DFT results

| crystal | symmetry | functional | R at λ = 450 nm [%] | R at λ = 550 nm [%] | R at λ = 633 nm [%] | R at λ = 650 nm [%] |
|---|---|---|---|---|---|---|
| tetragonal ScMgIrPd | P4mm | r2SCAN meta-GGA | 43 | 61 | 66 | 67 |
| tetragonal CaThH₄ | P4/mmm | r2SCAN meta-GGA | 16 | 32 | 38 | 41 |
| tetragonal Zn₂Ga₂Bi | I4/mmm | r2SCAN meta-GGA | 85 | 85 | 84 | 84 |
| Sr2Ni5Sn4 | C2/m | r2SCAN meta-GGA | 38 | 47 | 53 | 54 |
| tetragonal Ca₂Pd₃AgGe₄ | P4̄m2 | r2SCAN meta-GGA | 50 | 67 | 73 | 74 |
| MgZr4Ir5 | P4/mmm | r2SCAN meta-GGA | 42 | 43 | 52 | 55 |
| rhombohedral NbV₂C₂ | R3̄m | r2SCAN meta-GGA | 53 | 54 | 56 | 56 |
| hexagonal Ca₂LaAg₆ | P6/mmm | r2SCAN meta-GGA | 58 | 66 | 72 | 72 |
| HfSnSe4 | C2/m | r2SCAN+rVV10 | 26 | 31 | 35 | 35 |
| MgNbIr2 | I4/mmm | r2SCAN meta-GGA | 56 | 53 | 51 | 51 |
| Zr6Sb2N | C2/m | r2SCAN meta-GGA | 48 | 52 | 54 | 54 |
| rhombohedral CaNiCu₂Ga₄ | R3̄m | r2SCAN meta-GGA | 51 | 48 | 57 | 60 |
| hexagonal CaPd₆In | P6̄m2 | r2SCAN meta-GGA | 53 | 57 | 62 | 62 |
| SrAuInGa2 | Imm2 | r2SCAN meta-GGA | 54 | 59 | 60 | 60 |
| hexagonal Ti₆AlBi₂ | P6̄2m | r2SCAN meta-GGA | 50 | 46 | 49 | 50 |
| orthorhombic MgCuAl | Imma | r2SCAN meta-GGA | 72 | 73 | 72 | 72 |
| tetragonal Fe₆RhSi | P4/mmm | r2SCAN meta-GGA | 54 | 59 | 63 | 63 |
| hexagonal LaZrGe₃ | P6₃/mmc | r2SCAN meta-GGA | 50 | 50 | 51 | 51 |
| tetragonal Au₅ZnSb | P4/mmm | r2SCAN meta-GGA | 67 | 72 | 76 | 77 |
| tetragonal Bi₂Cu₂ScO₄S₂ | I4/mmm | r2SCAN+rVV10 | 22 | 25 | 21 | 20 |
| tetragonal Ca₂Ni₃PdAs₄ | P4̄m2 | r2SCAN meta-GGA | 31 | 48 | 61 | 62 |
| monoclinic Ca₄PtN | C2/c | r2SCAN meta-GGA | 25 | 28 | 37 | 41 |
| hexagonal Sc₂AlN | P6₃/mmc | r2SCAN meta-GGA | 46 | 44 | 42 | 43 |
| NbMnAl2 | P4/mmm | r2SCAN meta-GGA | 53 | 53 | 55 | 56 |